DFT results

CuInSSe in Cc, (110) slab, Cu-terminated, with S beneath, from the bulk band edges by HSE → CBM depth below vacuum 4.73 eV
Mo0.75Nb0.25Se2 in R3m, randomly mixed alloy by r2SCAN+rVV10 → volume 20.8 Å^3/atom
W0.938Cr0.062Te2 in P63/mmc, randomly mixed alloy by HSE → calculated electronic band gap 0.65 eV
α-Al2O3 in R-3c, Ti on Al's site next to Zn on Al's site by HSE → total spin moment for q = +2 2 μB, total spin moment for q = +1 1 μB, total spin moment for q = 0 0 μB, total spin moment for q = -1 1 μB, total spin moment for q = -2 2 μB
Sc9Te2 in Cmc21, neutral V_Sc center, 4a site (0, 0.18, 0.37), Sc-rich conditions by r²SCAN → defect formation energy without geometry optimisation 1.78 eV, change in net magnetic moment 1.2 μB
V0.25Mo0.75 in Im-3m, randomly mixed alloy by r²SCAN → volume 15.0 Å^3/atom
SnTa3 in Pm-3n, (100) slab, terminated by a half-occupied layer of Ta, with Ta2Sn beneath by r²SCAN → surface energy γ 2.26 J m⁻²
B2Ba4N4O in Cmce, K_Ba center, 8f (0, 0.19, 0.31) by DD-RSH-CAM (remark: further charges may be stable) → trap level Et − Ev (−1/0) 0.95 eV, trap depth Ec − Et (−1/0) 3.96 eV